Calculated properties

Task: estimate the a learned potential (on structures that it relaxed and DFT didn't) result for delafossite copper indium oxide (space group R-3m) (ion: O, by: vacancy, directions: 1).
Answer: migration barrier for O by vacancies along the easiest path, by a learned potential 0.57 eV

Q: What does a learned potential (on structures that it relaxed and DFT didn't) give for ilmenite-type MgMnO3 (ion: O, by: vacancy, directions: 1)?
A: The migration barrier for O by vacancies along the easiest path, by a learned potential is 1.33 eV.

Q: What does a learned potential (on structures that it relaxed and DFT didn't) give for BiCuO2 (space group P21/m) (ion: O, by: vacancy, directions: 1)?
A: The migration barrier for O by vacancies along the easiest path, by a learned potential is 0.53 eV.

Q: What does a learned potential (on structures that it relaxed and DFT didn't) give for SrCaMgTeO6 (space group Pc) (ion: O, by: vacancy, directions: 1)?
A: The migration barrier for O by vacancies along the easiest path, by a learned potential is 1.74 eV.

Q: What does a learned potential (on structures that it relaxed and DFT didn't) give for La2FeGaO6 (space group P21/c) (ion: O, by: vacancy, directions: 1)?
A: The migration barrier for O by vacancies along the easiest path, by a learned potential is 0.57 eV.